First-principles data

Mn_Se in free-standing monolayer 2H-WSe2 by r2SCAN+rVV10 → equilibrium charge state at midgap 0.00 e
H_S in free-standing monolayer 2H-WS2 by HSE06 hybrid DFT → equilibrium charge state at midgap 0.00 e, largest stable q (signed) 1 e, minimum stable defect charge q_min -1 e
H adatom defect on a suspended 1T-ZrS2 monolayer by HSE06 hybrid DFT → equilibrium charge state at midgap 1 e, largest stable q (signed) 1 e, minimum stable defect charge q_min 0.00 e
isolated Y adatom on an unsupported InSe monolayer by rev-vdW-DF2 (remark: a further charge may be stable) → equilibrium charge state at midgap 1 e
pair of neighboring Se vacancies in the same atomic plane of a freestanding GaSe monolayer by rev-vdW-DF2 → equilibrium charge state at midgap 0.00 e
vacancy of Hf beside a vacancy of S in free-standing monolayer 1T-HfS2 by rev-vdW-DF2 → equilibrium charge state at midgap 0.00 e
C_S adjacent to V_S in the same S plane, free-standing 2H-MoS2 single layer by HSE06 hybrid DFT → equilibrium charge state at midgap 0.00 e, largest stable q (signed) 0.00 e, minimum stable defect charge q_min -1 e
Co on Se's site in free-standing monolayer 2H-MoSe2 by r2SCAN+rVV10 → equilibrium charge state at midgap 0.00 e